derived from HSE06, and from the study of self-trapping (r2SCAN, with the carrier's self-interaction removed), with any spin-orbit correction predicts that rutile F<sub>2</sub>Zn has a calculated E<sub>g</sub> (incl. any SOC shift) − STH level depth of 3.58 eV.
DFT-r2SCAN predicts that Ca4Fe6Ni5 (P-62m) has a calculated band gap of 0.00 eV.
DFT-HSE06 predicts that Cs4SnSe4 (Pnma) has a calculated minimum direct band gap of 2.74 eV and a calculated E<sub>g</sub> (with SOC) of 2.66 eV.
Experiment gives MgO4W (P2/c) a density of 6.89 g/cm³. DFT-r2SCAN predicts that MgO<sub>4</sub>W (C2/m) has a density of 5.60 g/cc, a ΔE vs. competing phases of 45 meV/atom and an energy of cohesion of 6.12 eV per atom.
r2SCAN+rVV10 gives AlAs<sub>2</sub>Cs<sub>4</sub>Li<sub>3</sub>Te<sub>2</sub> (Pccm) a ΔE<sub>f</sub> of -1.02 eV per atom.
DFT-HSE06 gives PbIn15O24 (P-1) a net magnetic moment μ of 0.00 Bohr magnetons per atom.
In the lab, CaO (Fm-3m) shows a shear modulus of 81 GPa and a Young's modulus of 200 GPa (ceramic). DFT-r2SCAN gives rock-salt CaO (Fm-3m) a shear modulus μ of 82 GPa and a Young's modulus of 200 GPa.
DFT-r2SCAN gives N<sub>16</sub>Nb<sub>3</sub>Zr<sub>13</sub> (Pm-3m) a net magnetic moment μ of 0.00 Bohr magnetons per atom.
DFT-r2SCAN gives AsMo<sub>3</sub>TaW<sub>10</sub> (P4/nmm) a calculated band gap of 0.00 eV.
DFT-r2SCAN predicts that YCoGe2 (Cmcm) has a shear modulus μ of 45 GPa and a Young's modulus of 119 GPa.
DFT-r2SCAN gives Ga<sub>2</sub>Mn<sub>2</sub>S<sub>5</sub> (P-3m1) a volume of 20.3 Å³/atom.
DFT-r2SCAN gives BaHf<sub>2</sub>O<sub>6</sub>Pb (Fm-3m) (remark: with spin-orbit coupling) a ΔE vs. competing phases of 38 meV/atom.
DFT-r2SCAN predicts that Cu2Au13 (P-1) has a volume of 16.8 Å³/atom.
r2SCAN+rVV10 predicts that NNbO (P4/mmm) (remark: the magnetic order is undecided) has a net magnetic moment μ of 0.05 Bohr magnetons per atom.
DFT-r2SCAN gives NiSn<sub>3</sub> (Cmce) a net magnetic moment μ of 0.00 Bohr magnetons per atom.
DFT-r2SCAN gives AlFe<sub>2</sub>Rh<sub>3</sub> (P-3m1) a shear modulus μ of 87 GPa and a Young's modulus of 230 GPa.